Computed values

Calculations on a Ga atom (neighbours O at 1.85, 1.87 and 1.88 Å; nearest metal In at 3.25 Å; 1.88 Å from the defect) with the most spin in its sphere at an O vacancy (charge +1; the missing O was bonded to 2 In and 1 Ga; nearest metals Ga at 1.9 Å, In at 2.2 Å, In at 2.6 Å, In at 3.5 Å and In at 3.7 Å) in non-crystalline In–Ga–Zn oxide with [In]:[Ga]:[Zn] = 3:1:1 with DFT-r2SCAN (remark: a learned potential made the glass; it may ionize in a larger cell; this form is never the stable one in HSE06) yield a s contribution to the local spin moment in the PAW sphere of 0.114 electrons, an on-site p spin magnetisation within the PAW radius of 0.077 electrons and a d-projected spin population within the atomic PAW sphere of 0.003 electrons.

With HISS, we obtain for Hg_Si in β-silicon nitride (total magnetization (μB): 2 for q = 0, 1 for q = -1) (remark: such values missed their lab check) a Franck–Condon relaxation energy in charge state 0 after a vertical transition from charge state -1 of 0.68 eV, a Huang–Rhys factor in charge state 0, starting from the geometry of charge state -1 of 25, an effective phonon frequency ħΩ for charge state 0 in the 0/-1 configuration coordinate diagram of 20 meV, a Franck–Condon relaxation energy in charge state -1 after a vertical transition from charge state 0 of 0.83 eV, a Huang–Rhys factor in charge state -1, starting from the geometry of charge state 0 of 28 and an effective phonon frequency ħΩ for charge state -1 in the 0/-1 configuration coordinate diagram of 24 meV.

Calculations on wz-GaN:Mg,Ge with 16.7% Mg and 16.7% Ge as percentages of all cation sites (zero external stress, random alloy modelled by one Ga₃₂Mg₈Ge₈N₄₈ SQS, no domain walls) with DFT-r2SCAN (remark: not checked against measurements) yield a C11 of 327 GPa, a C12 of 122 GPa, a C13 of 91 GPa, a C33 of 346 GPa and a C44 of 90 GPa.

With RPBE//rev-vdW-DF2, we obtain for cyclo[C(CH₂CH₃)(SiH)CHCHCHCH]* on Ni-terminated δ-Ni₂Si(100) (b < a < c setting) (remark: the same calculation in rev-vdW-DF2 missed its lab check) a reaction energy to form it from the gases CH₄, SiH₄ and H₂ of 7.13 eV.

Calculations on Si₃Ge (P-4m2) with a substitutional In concentration of 7.5×10²⁰/cm³ (6.25% of Ge lattice sites) (periodically doped ordered alloy, neutral impurities, r2SCAN cell parameters from before doping, excluding SOC) with DFT-r2SCAN (remark: not checked against measurements) yield a band velocity renormalization v/v_undoped at the Fermi surface (corrected for Brillouin-zone folding) of 0.97, a fraction of spectral weight remaining in the unfolded band at the Fermi surface (FS) of 80 %, an In-projected weight of the band at E_F of 8.1 % and a fraction of the band on the replaced host atom prior to doping, at the Fermi surface of 2.1 %.

With DFT-HSE06, we obtain for interstitial fluorine in an m-HfO₂(001) stack contacted on both sides by Ti₃AlC(001) electrodes (electrode side of interface 1, 4.1 Å from the interface, 7.5×10¹³ /cm²) (remark: one site in one model; run without spin; not checked against measurements) a formation energy at the Fermi energy of the electrode, using the F₂ molecule as the chemical potential reference of -2.16 eV.

With RPBE, we obtain for Cl at the Cu(001)/TiN(001) coincidence interface (Γ = 1/0.83 atoms/nm², 13:9 interface supercell, twisted by 33.7°, TiN lattice strained 1.5% and 1.5%) (remark: the same calculation in r2SCAN missed its lab check; an idealized interface, with no sites tried inside the TiN; a lower, rearranged form on a fracture surface isn't counted; a lower, rearranged form isn't counted) a free-surface minus interface segregation energy per solute atom (Rice-Wang, negative = embrittling), with the solute on the TiN fracture surface of -2.27 eV.

With DD-PBE0, we obtain for amorphous InGaZnO₄ (quenching rate = 3 K/ps) with one O atom replaced by N (nearest neighbors of the original O atom: Zn (1.96 Å), Ga (2.02 Å), In (2.19 Å), In (2.26 Å)) (remark: a learned potential made the glass; not checked against measurements, and a related check on crystals missed; a single hole may be bound too weakly; one site in one model) an effective U of the defect of -0.42 eV.

With r2SCAN+rVV10, we obtain for a freestanding Hf₀.₅Zr₀.₅O₂ membrane with (010) faces and 6 cation layers, derived from the polar oIII polymorph (Pca2_1) (P along c, Hf and Zr ordered on alternate planes, 1 NH substituted for as many O per 27 Å² on each face) (remark: not checked against measurements) a polar displacement ratio u_mid/u_bulk (mid-film component along u_bulk) of 88 %, an in-plane polar displacement of cations relative to anions at the film centre (magnitude) of 0.255 Å and a magnitude of the relative cation–anion displacement along the surface normal in the middle of the slab of 0.000 Å.

Calculations on atomic C adsorbed on Si-terminated C54-TiSi2(111) with r2SCAN+rVV10//rev-vdW-DF2 (remark: the same calculation in rev-vdW-DF2 missed its lab check; the surface itself rearranges) yield a formation energy (reference species: CH₄(g), H₂(g)) of 1.76 eV.

Calculations on the reaction MoCl5 → MoCl4* + Cl* at a full inhibitor layer of 1-octanethiol (bound by OctSH + OH* → C8H17S* + H2O; 4.5 per nm²), less one molecule per cell, on amorphous Al₂O₃ with 7.2×10¹⁴ OH/cm² (1.11 nm² slab cell, gas phase at 10 Pa) with transition-state theory on HSE06-D3(BJ)//r2SCAN+rVV10 (remark: not checked against measurements; from a constrained structure, not a true saddle; one patch of a glass that a learned potential made; the slab has a lower form; with estimated vibrations) yield a log10 of the forward rate constant from the adsorbed state (s⁻¹) at 400 °C of 2.7.

Calculations on Cu_Al in In₃AlAs₄ [#215] (atomically ordered alloy, each species in equilibrium with its pure elemental phase) with DFT-HSE06 (remark: not checked against measurements) yield a formation energy for E_F in the middle of the band gap of 2.44 eV, a ground-state defect charge for E_F − E_V = E_g/2 of -1 e, a defect formation energy ΔH_D,q (q = 0, E_F = E_V) of 2.69 eV, a defect formation energy ΔH_D,q (q = -1, E_F = E_V) of 2.95 eV and a defect formation energy ΔH_D,q (q = -2, E_F = E_V) of 3.59 eV.